[DFT-r2SCAN] erbium oxide fluoride (ErOF) (Pnma, no. 62), (100) surface (remark: 4f levels left out): ionisation energy = 6.55 eV
[r²SCAN+rVV10] lithium gallium diselenide (LiGaSe2) (P-4m2, no. 115), (112) surface: ionisation energy = 6.14 eV
[r²SCAN+rVV10] GeSi7 (I-42m), (100) surface: ionisation energy = 5.20 eV
[DFT-r2SCAN] Ca1 O7 Ti3(101) surface (P2_1/m, no. 11): ionisation energy = 7.09 eV
[r²SCAN+rVV10] Ac1 Cl1 S1(0001) surface (R-3m, no. 166): ionisation energy = 6.07 eV
[r²SCAN+rVV10] Ge(SO3)(SeO3) (P213), (100) surface: ionisation energy = 7.79 eV
[r²SCAN+rVV10] Ba1 K1 O6 Pd1 Ta1(10-10) surface (P6_3mc, no. 186): ionisation energy = 5.31 eV
[r²SCAN+rVV10] As1 Be1 Ga1 Te1(110) surface (P222_1, no. 17): ionisation energy = 5.31 eV